Calculated properties

When TaNI on N-terminated ε-TaN(10-11) is calculated with rev-vdW-DF2 (remark: this method missed its lab check), the ΔEf [Ta(s), HI(g), NH₃(g), H₂(g) reference] is -3.00 eV.

We ran optB88-vdW//rev-vdW-DF2 on adsorbed HCO on Ni–Si-terminated NiSi(010) (lattice constants ordered b < a < c) (remark: the same calculation in rev-vdW-DF2 missed its lab check) and found that its reaction energy to form it from the gases CH₄, H₂O and H₂ is 0.66 eV.

When COOH/RhSi(011) (MnP-type, Si-terminated, axes b < a < c) is calculated with optB88-vdW//rev-vdW-DF2 (remark: the same calculation in rev-vdW-DF2 missed its lab check), the reaction energy to form it from the gases H₂O, CH₄ and H₂ is 1.08 eV.

We ran RPBE on r2SCAN geometries on amorphous NbN with an Nb vacancy (mean over sites) (remark: not checked against measurements; a learned potential made the glass; sites were chosen for an easy hop of the host's atom) and found that its vacancy formation energy with μ_Nb = E_bulk(Nb) is 1.00 eV.

We ran r2SCAN+rVV10//rev-vdW-DF2 on TaCp(CO)2 adsorbed on Al-terminated Al3Ta(110) (remark: the same calculation in rev-vdW-DF2 missed its lab check; some starts fell apart, so it may be short-lived) and found that its ΔEf [Ta(s), CH₄(g), H₂O(g), H₂(g) reference] is 8.39 eV.

We ran rev-vdW-DF2 on cyclo[C(CHC)CHCHCHCH]* on Ru(0001) (remark: this method missed its lab check) and found that its ΔE_form (ref. CH₄(g) and H₂(g)) is 5.55 eV.

We ran RPBE//rev-vdW-DF2 on SiClOC(CH₃)(CHC(CH₃)(O)) on the Co/Si termination of CoSi(100) (remark: the same calculation in rev-vdW-DF2 missed its lab check) and found that its formation energy referenced to gas-phase CH₄, H₂O, SiH₄, HCl and H₂ is 4.93 eV.

We ran r2SCAN+rVV10//rev-vdW-DF2 on the CH₃C(CH₃)CH₃ adsorbate on the mixed molybdenum/nitrogen termination of beta-Mo₂N(001) (remark: the same calculation in rev-vdW-DF2 missed its lab check) and found that its ΔE_form (ref. CH₄(g) and H₂(g)) is 1.87 eV.

We ran HSE on O₂ as a molecular interstitial in an amorphous oxide with cation composition In:Zn = 1:2 (at a site beside a void where it rests at charge 0 as a triplet O2 molecule, with O bonded to Zn at 2.17 Å, Zn at 2.43 Å, and O bonded to no metal, Fermi level at the conduction band minimum, against O2 gas) (remark: a learned potential made the glass; not checked against measurements, and a related check on crystals missed; without dispersion; one site in one model) and found that its formation energy at charge 0 is 1.30 eV, its formation energy at charge -1 is 0.34 eV and its formation energy at charge -2 is 0.26 eV.

We ran HSE06 (relaxed in HSE06) on substitutional F on the O site in amorphous Ga-Zn-O (Ga:Zn = 2:1) (at an O site originally bonded to Ga at 1.80 Å, Ga at 1.84 Å, Zn at 2.13 Å, Fermi level at the conduction band minimum, against ½F2 and ½O2) (remark: a learned potential made the glass; not checked against measurements; one site in one model; the ion has left its site, so it's more like an interstitial near a neutral vacancy) and found that its formation energy at charge -1 is -0.11 eV.

We ran DD-PBE0 on F interstitial in amorphous In-Ga-Zn-O (In:Ga:Zn = 5:1:6) (mean over sites, Fermi level at the conduction band minimum, against ½F2) (remark: a learned potential made the glass; not checked against measurements) and found that its formation energy at charge -1 is -3.28 eV.

We ran HSE on an O vacancy near the interface of Al2O3 on 4H-SiC(0001) (0.5 Å into the amorphous Al2O3 from interface 2, the C face, (000-1), of 4H-SiC against Al2O3, at a site bonded to 1 Al + 1 C, Fermi level at the VBM of 4H-SiC, against O2 molecules) (remark: one site in one model; not checked against measurements) and found that its formation energy of the defect with charge q = +1 is 2.48 eV and its formation energy of the defect with charge q = 0 is 2.51 eV.

We ran RPBE//rev-vdW-DF2 on Ti(HCl)CpNCl adsorbed on N/Ti-terminated TiN(100) (remark: the same calculation in rev-vdW-DF2 missed its lab check; some starts fell apart, so it may be short-lived) and found that its formation energy (reference states: Ti(s), CH₄(g), HCl(g), NH₃(g), H₂(g)) is 4.64 eV.

We ran RPBE//rev-vdW-DF2 on Al(CH3)2 adsorbed on Al-terminated θ-CuAl2(001) precovered with 2.2 acac per nm² (1.83 nm² cell, acac: acetylacetonate) (remark: the same calculation in rev-vdW-DF2 missed its lab check on clean surfaces; the surface itself rearranges; the layer has a lower arrangement that the search missed) and found that its formation energy relative to Al(s), CH₄(g) and H₂(g) is 1.99 eV.

When cyclo[CCCHCHCH] adsorbed on Ru/Si-terminated CsCl-type RuSi(110) is calculated with rev-vdW-DF2 (remark: this method missed its lab check), the ΔE_form (ref. CH₄(g) and H₂(g)) is 6.57 eV.

When CH3CO adsorbed on Ir(111) is calculated with RPBE//rev-vdW-DF2 (remark: the same calculation in rev-vdW-DF2 missed its lab check), the reaction energy to form it from the gases CH₄, H₂O and H₂ is 2.22 eV.

We ran HSE on an interstitial O₂ molecule in 1:3:2 amorphous In-Ga-Zn oxide (ratio In:Ga:Zn) (at a site beside a void where it rests at charge 0 as a triplet O2 molecule, with O bonded to no metal, and O bonded to no metal, Fermi level at the conduction band minimum, against O2 gas) (remark: a learned potential made the glass; not checked against measurements, and a related check on crystals missed; without dispersion; one site in one model) and found that its formation energy at charge 0 is 1.14 eV, its formation energy at charge -1 is 0.50 eV and its formation energy at charge -2 is 0.15 eV.

When N_O in low-density a-InGaZnO₄ (5.24 g/cm³) (at an O site originally bonded to Ga at 1.82 Å, Zn at 1.90 Å, In at 2.11 Å, Fermi level at the conduction band minimum, against ½N2 and ½O2) is calculated with HSE06 (relaxed in HSE06) (remark: a learned potential made the glass; not checked against measurements, and a related check on crystals missed; one site in one model; includes a lasting rearrangement of the glass), the formation energy at charge -1 is 3.74 eV.

When a neutral Ta-site vacancy in Ta₄N₃ (space group I4/mmm, #139) (an ordered alloy, rich limits set by the pure elements or spontaneous vacancies, ignoring other compounds) is calculated with optB86b-vdW on r2SCAN geometries (remark: not checked against measurements), the E_f (Ta-rich) is 0.79 eV and the E_f (N-rich) is 0.00 eV.

We ran optB88-vdW//rev-vdW-DF2 on Mo(CH3NCH2)(N(CH3)2) adsorbed on Si-terminated tetragonal MoSi2(112) (remark: the same calculation in rev-vdW-DF2 missed its lab check) and found that its ΔEf [Mo(s), CH₄(g), NH₃(g), H₂(g) reference] is 1.89 eV.

When nitrogen substituting for oxygen in amorphous In₂O₃ (at an O site originally bonded to In at 2.06 Å, In at 2.08 Å, In at 2.19 Å, In at 2.24 Å, Fermi level at the conduction band minimum, against ½N2 and ½O2) is calculated with r²SCAN (remark: a learned potential made the glass; not checked against measurements, and a related check on crystals missed; one site in one model), the formation energy at charge +1 is 5.49 eV and the formation energy at charge -1 is 4.71 eV.

When H interstitial near the nitrided SiO₂/4H-SiC interface on the polar faces (4.9 Å into the 4H-SiC from interface 1, the Si face, (0001), of 4H-SiC against nitrided SiO2, bonded to 1 C + 1 Si at charge +1, bonded to 4 Si at charge -1, Fermi level at the VBM of 4H-SiC, against H2 molecules) is calculated with HISS (remark: one site in one model; not checked against measurements), the formation energy of the defect with charge q = +1 is 0.37 eV and the formation energy of the defect with charge q = 0 is 3.13 eV.

When oxygen interstitial defect in a-In-Zn-O, In/Zn = 2/1 (at a site where it rests at charge 0 as a peroxide ion, with O bonded to In at 2.22 Å, In at 2.25 Å, and O bonded to In at 2.22 Å, In at 2.31 Å, Zn at 2.40 Å, Fermi level at the conduction band minimum, against ½O2) is calculated with HSE06 (relaxed in HSE06) (remark: a learned potential made the glass; not checked against measurements, and a related check on crystals missed; one site in one model), the formation energy at charge 0 is 0.73 eV, the formation energy at charge -1 is 0.47 eV and the formation energy at charge -2 is -0.50 eV.

When BCl adsorbed on Mo(111) is calculated with RPBE//rev-vdW-DF2 (remark: the same calculation in rev-vdW-DF2 missed its lab check; some starts fell apart, so it may be short-lived), the reaction energy to form it from the gases BH₃, HCl and H₂ is -1.99 eV.